Calculated properties

formula	case	method	remark	result
aqueous Ti-O scission with HF$_2$⁻ as the etching species (Ti(OH)$_3$-OTi(OH)$_3$ cluster for TiO$_2$)	3 further explicit waters, etchant at 1 mol/L, a path on which the metal first binds the new group	PBE0-D3(BJ)/SMD//B3LYP-D4	this method missed its lab check; the change with temperature is unreliable; the metal has fewer neighbors than in many solids, so may react far more easily than its film; the metal may hold too few waters; ωB97M-V's barriers on metals are below measured ones; forms with a further bridge, which can be much lower, were left out	log10 of the Eyring rate constant per bond (s⁻¹) at 80 °C and 1 M etchant 5.6
pristine (0001) surface of hexagonal La$_2$O$_3$	ordered monolayer of the phosphonic acid C18H39O3P (R-PO(OH)2 → RPO3H* + H*, R = octadecyl, H* on a surface anion), 2.99 molecules per nm², 2 per cell	rev-vdW-DF2	protons moved, so the layer isn't quite the equation's product; includes a rearrangement of the surface	number of gauche defects in the tails 0 per cell; average number of bonds formed with the substrate 7 per molecule; mean d(O_mol–La_surf) 2.71 angstrom
gaseous SeCl(OiPr)	name: chloro(isopropoxo)selenium	binary-encounter-Bethe (BEB) theory on G0W0 levels//ωB97X-D3(BJ)	not checked against measurements	Maxwell-averaged electron ionisation rate coefficient ⟨σv⟩ at T$_e$ = 2 eV 4.8e-16 m³/s; Maxwell-averaged electron ionisation rate coefficient ⟨σv⟩ at T$_e$ = 3 eV 3.7e-15 m³/s; Maxwell-averaged electron ionisation rate coefficient ⟨σv⟩ at T$_e$ = 5 eV 2.4e-14 m³/s; Maxwell-averaged electron ionisation rate coefficient ⟨σv⟩ at T$_e$ = 10 eV 1.2e-13 m³/s
(Sc, H)-codoped Pbcn Hf$_{0.5}$Zr$_{0.5}$O$_2$ with 6.25% of the cations replaced by Sc and 3.12% of the anions by H	stress-free, one quasi-random Hf15Zr15Sc2O62H2 cell	DFT-PBEsol	not checked against measurements	minimum pseudocubic lattice parameter 4.951 angstrom; intermediate pseudocubic lattice parameter 5.193 angstrom; long-axis lattice parameter of the pseudocubic cell 5.673 angstrom
an O vacancy with added H and Cl near the interface of Si4O5N2 on Si(001)	0.3 Å into the amorphous Si4O5N2 from interface 1	HISS	one site in one model; one charge is only metastable; the same calculation in HSE06 missed its lab check	E$_t$ − E$_v$ (+2/+1), Si -0.29 eV
ZrO$_2$ (polar orthorhombic Pca2₁) doped with Zn on 3.12% of the cation sublattice and charge-balanced by vacancies on 1.56% of O sites	(111) film at 0% biaxial strain, one quasi-random Zr31ZnO63 cell, lowest unconstrained path found for polarization reversal in 32 formula units	DFT-r2SCAN	not checked against measurements	ΔE$_{sw}$ (switching barrier) 25.0 meV per formula unit
CH2 adsorbed on Rh(111) precovered with 11.9 F per nm²	1.01 nm² cell	rev-vdW-DF2	-	net atoms-in-molecules (AIM) charge of the adsorbate 0.07 e; ΔΦ$_{ads}$ -0.20 eV; wavenumber of the stiffest harmonic adsorbate mode 2974 cm⁻¹
α-quartz germanium dioxide	interstitial Ca, in the lowest form on its migration path	DFT-r2SCAN	not checked against measurements	charge-state +2 relaxation volume, Fermi level pinned to the valence band edge 18.5 Å³; Ω$_{rel}$ for q = +2 with E$_F$ at the conduction-band minimum 31.9 Å³
short-circuited VN(111)/Hf$_{0.5}$Zr$_{0.5}$O$_2$(001)/VN(111) capacitor with a polar Pca2_1 film and V-terminated electrodes	8 cation planes thick, ordered alloy, rock-salt VN strained to fit the film, abrupt single-domain model, polarization counted from cubic fluorite, polarized from bottom to top, with one O moved from the film's outermost layer into the electrode at the bottom interface, one per 79 Å², neutral cell	r2SCAN+rVV10	not checked against measurements; an electrode reconstructed; the defect may be spread over several sites	distance from the moved O to the nearest O (after relaxation) 2.74 Å; relaxed nearest-neighbour distance from the displaced O to N 2.82 angstrom
amorphous Ga-Zn oxide (Ga:Zn = 1:2)	O atom (bonded to 1 Ga and 2 Zn; 3.15 Å from the defect) at interstitial H (charge +1; as a hydroxyl; nearest metals Zn at 2.4 Å, Zn at 2.5 Å, Zn at 2.6 Å, Zn at 3.2 Å and Zn at 3.2 Å)	LAK on r2SCAN geometries	such values missed their lab check; a learned potential made the glass	oxygen-17 quadrupolar coupling C_Q 4.26 MHz
hydroxylated monoclinic HfO2(-111), with 2.3 terminal OH, 2.3 bridging OH and 2.3 H2O per nm²	F atom (bonded to 2 Hf of the surface; accepting an H bond from O) of reacted hexafluorobutadiene (split into F (on Hf) and C4F5 (on O)), coverage 0.76 per nm²	r2SCAN on r2SCAN+rVV10 geometries	other products may be lower	ground-state QTAIM charge of F -0.78 e; final-state partial charge on F from Bader analysis, including the charge of the core hole -0.03 e; Bader electron gain ΔN of the adsorbate in response to core ionization (overestimates the transferred charge) 0.17
Ge-doped BAs (F-43m, 6.25% of B sites substituted, 2.3×10²¹ cm⁻³)	periodic array of neutral dopants, at the undoped r2SCAN lattice, no spin-orbit coupling	LAK on r2SCAN geometries	not checked against measurements	E$_F$ relative to the CB edge (undoped host, equal number of excess electrons, jellium countercharge) 0.437 eV
bromellite (beryllium oxide)	F–F defect pair ($\mathrm{F_{O}}$–$\mathrm{F_{O}}$), in its lowest form at each charge	DD-r2SCAN	the pair may not be bound; not checked against measurements	lowest principal value of the defect elastic dipole, q = +2, Fermi energy at the valence-band maximum (expansion positive) 3.0 eV; intermediate principal value of the elastic dipole tensor (positive = expansive) for charge state +2, Fermi level at the VBM 3.4 eV; largest elastic dipole eigenvalue at charge +2, Fermi energy at the valence-band maximum (positive if the lattice expands) 15.6 eV
(11$\bar{2}$0)-oriented AlN surface, otherwise free of adsorbates	reaction H2(g) + Cl* → H* + HCl(g) (exchange with a surface group; the molecule's H atom bonds to the surface group's Cl atom, and the rest of the molecule stays on the surface) at a surface Al atom, a neighbouring N bears H, 1.07 nm² cell	rev-vdW-DF2//r2SCAN+rVV10	not checked against measurements	adsorption energy E$_{ads}$ of the reactant (negative = exothermic) -0.26 eV; net energy change from isolated reactants to isolated products 1.77 eV
single Fe adatom on clean TiC(100)	unreacted with the surface	r2SCAN+rVV10	this method missed its lab check	adatom binding energy E$_b$, free-atom reference (positive = bound) 3.05 eV
amorphous ternary oxide containing indium and zinc in a mole ratio of 1 to 2	O atom (bonded to 1 In and 3 Zn; to 2 In and 2 Zn without the defect; 3.69 Å from the defect) at interstitial H (charge -1; as a hydroxyl; nearest metals Zn at 2.7 Å, In at 2.7 Å, Zn at 2.8 Å, Zn at 3.1 Å and Zn at 3.1 Å)	DFT-r2SCAN	such values missed their lab check; a learned potential made the glass; it may ionize in a larger cell; metals trap two of the electrons, and in HSE06 such forms are almost never as stable as charge +1; includes a lasting rearrangement of the glass	oxygen-17 quadrupolar coupling C_Q -2.40 MHz; η$_Q$ 0.72
the reaction MoOCl4* → MoOCl3* + Cl* on Si-terminated Mo3Si(110) precovered with 14.8 O per nm²	1.35 nm² cell	harmonic transition-state theory on RPBE//rev-vdW-DF2	the surface itself rearranges; an adsorbed state may be short-lived; only a state on top of the layer, and a chemisorbed one may have been missed; it may split as it lands; the layer has a lower arrangement that the search missed; the layer rearranges into a higher form than its reference, and a lower one may exist; may be too fast, as any rise to the separated fragments isn't counted; the reactant is unbound in this method, so this means little	log10(k$_f$/s⁻¹) at 200 °C -5.2; log10(k$_f$/s⁻¹) at 300 °C -2.2; log10(k$_f$/s⁻¹) at 400 °C -0.1
β-Si$_3$N$_4$ (10$\bar{1}$0), starting from the bare surface, with 3 O in place of 2 N at 3.0 per nm²	recoil ejection of SiO from the surface, kick along the outward normal to the group SiO as a whole with ligands that it shared with its neighbours, which has 2 Si-N, 1 Si-O and 1 O-Si bonds to the surface and whose Si lies 0.88 Å below the highest atom, 1.32 nm² cell at 0 K	HSE06 on r2SCAN geometries	not checked against measurements	ΔE for removal of neutral SiO to infinity (all atoms frozen) 14.28 eV
Si$_{0.5}$Ge$_{0.5}$(100) with Si–OH and Ge–H on every dimer, alternating sides along the dimer row	C atom (in C2H4; bonded to 2 H and C, and to Ge of the surface) of reacted C2H4 (inserted into a surface Ge-Si bond), coverage 0.82 per nm²	r2SCAN ΔSCF on r2SCAN+rVV10 geometries	not checked against measurements; one random arrangement of the alloy; other products may be lower	ΔE$_B$(C 1s) relative to C coordinated by 2 H and one C in C$_2$H$_4$ gas -2.30 eV; initial-state C 1s CLS vs. C with 2 H and one C as nearest neighbors in C$_2$H$_4$ vapor 0.31 eV; C 1s final-state shift vs. C with 2 H and one C as nearest neighbors in C$_2$H$_4$ vapor -2.61 eV
amorphous InGaZnO$_4$ with a surface OH density of 6.9 nm⁻²	band of the O-H stretch of hydrogen-bonded OH bonded to Ga and In (one mode per cell) at the reacting site before the step O-GaMe2* + H2O → O-GaMe(OH)* + CH4 (earlier: GaMe3 binds at O-H and loses Me as CH4), 1.2 nm² cell	r2SCAN+rVV10	one small patch, and a learned potential made the glass	mean bond distance of the stretching bonds 0.983 angstrom; Cartesian force constant of the bonded pair projected onto the bond axis 40.4 eV/Å²; hydrogen-to-oxygen distance in the hydrogen bond 1.86 angstrom
CoSi$_2$(111) (Si/Co/Si trilayer termination) + 3.6 Br/nm² (adsorbed on the bare surface)	reaction HBr(g) → Br(surface) + 1/2 H2(g), 1.10 nm² cell	RPBE//r2SCAN+rVV10	not checked against measurements	mean reaction energy between zero coverage and this coverage -0.71 eV
amorphous In-Ga oxide (In:Ga = 3:1)	In atom (bonded to 6 O; to 5 O without the defect; 3.68 Å from the defect) at an O vacancy holding one H (charge -1; as H on metal; the missing O was bonded to 3 In and 1 Ga; nearest metals Ga at 1.7 Å, In at 1.9 Å, In at 2.4 Å, In at 2.5 Å and In at 3.6 Å)	DFT-r2SCAN	not checked against measurements; a learned potential made the glass; it may ionize in a larger cell; metals trap two of the electrons, and in HSE06 such forms are almost never as stable as charge +1; without the cell's charged background, about 0.2 eV higher per unit of positive charge; with the core hole its sign may differ	initial-state contribution to the In 1s binding energy shift from the average over In atoms in the defect-free film -0.39 eV; initial-state ΔBE(In 1s) vs. the same atom without the defect -0.41 eV
non-crystalline Ga$_2$O$_3$	Ga atom (bonded to 5 O at 1.83 to 2.01 Å), defect-free, quenched sample 5	r2SCAN with semicore states	such values missed their lab check; a learned potential made the glass	C_Q (e²qQ/h) of ⁷¹Ga -9.4 MHz
aqueous-phase conversion of [Bi(C$_6$H$_4$O$_2$)(H$_2$O)$_3$]⁺ to [Bi(C$_6$H$_4$O$_2$)(OH)(H$_2$O)$_2$] with release of H⁺	ligand, in any protonation state: catecholate	DLPNO-CCSD(T)/CBS//B3LYP-D4 plus ωB97M-V/SMD solvation with no outer waters and a literature proton hydration energy	the same calculation in ωB97M-V/SMD missed its lab check; the method's mean absolute error on like measurements is 4.4 log units	acid dissociation constant (pKa) at 25 °C 2.6